Within DFT (r2SCAN), VIr3 [Pm-3m] (remark: not checked against measurements) is found to have a share of the Fermi surface area (open sheets) of 54 % and a share of the Fermi surface area (closed hole pockets) of 46 %.
Al,Ta co-doped antipolar orthorhombic Pbca Hf0.5Zr0.5O2 with 6.25% Al and 6.25% Ta on the cation sites (stress-free, one quasi-random Hf14Zr14Al2Ta2O64 cell) was studied in r²SCAN+rVV10 (remark: not checked against measurements), where its energy relative to the polar Pca21 phase equals 4.0 meV per formula unit.